Computed values

- TaTi (P4/nmm), -3% biaxial strain in the (100) plane: SevenNet-l3i5 (machine-learned potential) energy relative to the unstrained cell 6.423 meV/atom, mean in-plane stress, positive in tension -1.754 GPa
- Ca3Fe2O5Br2 (I4/mmm), -4.5% biaxial strain in the (001) plane, other dimensions held: rev-vdW-DF2 (remark: doubtful) energy relative to the unstrained cell 45.66 meV/atom, mean in-plane stress, positive in tension -11.21 GPa
- Ca2Ir4InGe3 (P-4m2), -3.6% uniaxial strain along [001], other dimensions held: MACE-MPA-0 (machine-learned potential) energy relative to the unstrained cell 14.05 meV/atom, uniaxial stress, positive in tension -6.813 GPa
- LiCaCl3 (Cmc2_1, no. 36), [001], [010] shear strain component = +2.25%: rev-vdW-DF2 energy relative to the unstrained cell 0.499 meV/atom, shear stress 0.318 GPa
- Y2WMoGe2C (Cm), +1.5% uniaxial strain along [001]: r²SCAN energy relative to the unstrained cell 1.875 meV/atom, uniaxial stress, positive in tension 2.298 GPa
- Ca2AuO2Cl (R-3m, no. 166), biaxially strained by -2% in the (0001) plane: MACE-MPA-0+D3(BJ) (machine-learned potential) energy relative to the unstrained cell 6.135 meV/atom, mean in-plane stress, positive in tension -2.629 GPa
- alpha-TiPd, ε = +1% along [001], all other strain components zero: MACE-MPA-0 (machine-learned potential) energy relative to the unstrained cell 1.088 meV/atom, uniaxial stress, positive in tension 2.209 GPa
- MnTe (F-43m, no. 216), biaxially strained by +0.75% in the (111) plane: MACE-MPA-0 (machine-learned potential) energy relative to the unstrained cell 0.721 meV/atom, mean in-plane stress, positive in tension 0.467 GPa
- Mg3Pt3Zn2 (Immm, no. 71), +1.5% biaxial strain parallel to (001), zero out-of-plane strain: SevenNet-0 (machine-learned potential) energy relative to the unstrained cell 5.432 meV/atom, mean in-plane stress, positive in tension 3.513 GPa
- Pd7Al3 (C2/m, no. 12), biaxially strained by -2.4% in the (010) plane: MEAM (force field) energy relative to the unstrained cell 11.23 meV/atom, mean in-plane stress, positive in tension -5.790 GPa
- Mg3ZnPb2S4Se2 (P1), +0.75% biaxial strain in the (001) plane: PET-OMat-S (machine-learned potential) energy relative to the unstrained cell 0.453 meV/atom, mean in-plane stress, positive in tension 0.356 GPa
- CrAu3 (Pm-3m), +2% biaxial strain in the (001) plane: GGA-PBEsol (remark: doubtful) energy relative to the unstrained cell 3.924 meV/atom
- wurtzite MgTe (P6_3mc, no. 186), [1-100], [11-20] shear strain component = +3.6%: PET-OMat-S (machine-learned potential) energy relative to the unstrained cell 1.544 meV/atom, shear stress 0.415 GPa
- TiVO4 (Pmc2_1, no. 26), biaxially strained by +0.75% in the (001) plane: SevenNet-0 (machine-learned potential) energy relative to the unstrained cell 0.645 meV/atom, mean in-plane stress, positive in tension 0.834 GPa
- HfAu5Zn4 (P4/mmm, no. 123), +2% biaxial strain parallel to (001), zero out-of-plane strain: GGA-PBEsol (remark: doubtful) energy relative to the unstrained cell 10.83 meV/atom
- Ag8In3Sn (R3m, no. 160), ε_[0001] = +3%, uniaxial: HSE12 energy relative to the unstrained cell 4.377 meV/atom, uniaxial stress, positive in tension 2.383 GPa